the magnesium cadmium zinc selenide MgCd<sub>2</sub>Zn<sub>2</sub>Se<sub>5</sub> (space group #160) was studied in r²SCAN+D3(BJ)-ATM, where its formation energy equals -0.90 eV per atom.
Within HSEsol, a sheet of SnGeBi4Te8 (space group P2/m) (1 layer) is found to have a valence band maximum below the vacuum level of 5.23 eV.